Simulation summary

Q: What does harmonic transition-state theory on r2SCAN+rVV10//rev-vdW-DF2 give for the reaction CCOH* → CCO* + H* on Ru(10-11) (remark: the same calculation in rev-vdW-DF2 missed its lab check on barriers)?
A: The lg(k_fwd/s⁻¹) at 200 °C is 3.4, the lg(k_fwd/s⁻¹) at 300 °C is 5.1, the lg(k_fwd/s⁻¹) at 400 °C is 6.3 and the log10 of the reverse rate constant in s⁻¹ at 300 °C, per site at unit coverages is -2.5.